crystal & space group & method & result \\
\hline
Sc4Ir3In & P4/mmm & DFT (r2SCAN) & magnetisation 0.010 T; spin polarisation at Fermi level 15 % \\
Ba3NiZn2 & Pnma & DFT (r2SCAN) & field gradient Vzz (Ni) 2.27 ×10²¹ V/m²; field gradient's asymmetry (Ni) 0.20; quadrupole coupling size (Ni) 8.87 MHz; highest NQR line (Ni) 4.47 MHz \\
TiTaN2 & P4/mmm & DFT (r2SCAN) & elastic constant (C11) 541 GPa; elastic constant (C12) 296 GPa; elastic constant (C13) 137 GPa; elastic constant (C33) 726 GPa; elastic constant (C44) 129 GPa; elastic constant (C66) 277 GPa \\
C3H19NNa2O12P2 & P-1 & r2SCAN+rVV10 & bulk modulus 36 GPa \\